Formula; Symmetry; System; Method; Remark; Specific surface energy [J m⁻²]; experimental value
AuCu; Pmmn; (100) surface, 5.6 Å film; DFT (LDA); doubtful: it includes the strain energy of another functional's geometry; 1.66; -
CoFe3; #51; (1 0 0) surface, 4.0 Å thin film; DFT-PBEsol; -; 2.75; -
wurtzite aluminum nitride; #186; (11-20) surface, 4.7 Å thin film; DFT-PBE; -; 2.29; -
NbTiN2; #156; (11-20) surface, 4.8 Å thin film; DFT-PBE; -; 1.26; -
NbSiC2; P63mc; (11-20) surface, 8.0 Å film; DFT (LDA); doubtful: it includes the strain energy of another functional's geometry; 2.15; -
A-type yttrium oxide; -; (11-20) surface, 5.5 Å thin film; DFT-PBE; doubtful: it includes the strain energy of another functional's geometry; 1.44; Y2O3 (cubic, Ia-3): mean surface energy = 1.66 J/m² (surface enthalpy)
NbTaMgO6; #102; (1 0 0) surface, 9.5 Å thin film; DFT-PBE; -; 0.87; -
MoWNb; #42; (0 1 0) surface, 6.7 Å thin film; DFT (LDA); -; 3.26; -